Calculated properties

zinc-blende InP [F-43m], Be on In's site next to a vacancy of P, charge 0, Cs symmetry, local vibrational mode: the 4th highest of 9 by DFT (r2SCAN) (remark: may lie within the host's longitudinal optical band) -> angle between ⟨111⟩ and the displacement of the defect Be atom 1 degrees
gas-phase ion-pair formation e⁻ + P(NH2)(OtBu)2 → P(OtBu)2⁺ + NH2⁻ + e⁻ by ωB97M-V//ωB97X-D3(BJ) (remark: not checked against measurements) -> Eth (thermochemical, 0 K) 8.69 eV